DFT results

Ge2Pb5C in Pm
functional: DFT (PBE)
mean distance from the Pb site to its first shell of neighbours: 3.008 Å

PTO (PbTiO₃) in Amm2, no. 38
functional: DFT (r2SCAN)
remark: doubtful
mean distance from the Pb site to its first shell of neighbours: 2.435 Å

Pb4GeCSn2 in Pm
functional: DFT (PBEsol)
mean distance from the Pb site to its first shell of neighbours: 3.146 Å

Pb₆C₅Ge in Cm, no. 8
functional: DFT (PBE)
mean distance from the Pb site to its first shell of neighbours: 2.350 Å

PbSi7C5Ge3 in Pm
functional: DFT (PBEsol)
mean distance from the Pb site to its first shell of neighbours: 2.841 Å

Pb₄STe₃ in Pm, no. 6
functional: DFT (PBEsol)
mean distance from the Pb site to its first shell of neighbours: 3.152 Å

Pb₃CGe₂ in Cm, no. 8
functional: DFT (PBEsol)
remark: doubtful: the result may have an error that comes from the set-up or the analysis
mean distance from the Pb site to its first shell of neighbours: 2.481 Å

Pb₂HgZnS₄ in Cm, no. 8
functional: DFT (PBEsol)
mean distance from the Pb site to its first shell of neighbours: 2.877 Å

Pb₂Ge₂SSeTe₂ in Pm, no. 6
functional: rev-vdW-DF2
mean distance from the Pb site to its first shell of neighbours: 3.289 Å

Pb₂SeCTe₅ in P3m1, no. 156
functional: rev-vdW-DF2
remark: doubtful: the result may have an error that comes from the set-up or the analysis
mean distance from the Pb site to its first shell of neighbours: 3.168 Å

Pb₂OF₅ in C2/m, no. 12
functional: DFT (PBEsol)
mean distance from the Pb site to its first shell of neighbours: 2.239 Å

BaPb₇Zn₄S₁₂ in Pm, no. 6
functional: DFT (PBE)
mean distance from the Pb site to its first shell of neighbours: 3.200 Å

Pb₂Si₂CGe₃ in Cmm2, no. 35
functional: DFT-LDA
remark: doubtful: the result may have an error that comes from the set-up or the analysis
mean distance from the Pb site to its first shell of neighbours: 2.460 Å

Pb₄SSeTe₂ in Pm, no. 6
functional: rVV10
mean distance from the Pb site to its first shell of neighbours: 3.054 Å

Pb5GeSi2 in Cm
functional: DFT (r2SCAN)
remark: doubtful: the result may have an error that comes from the set-up or the analysis
mean distance from the Pb site to its first shell of neighbours: 2.826 Å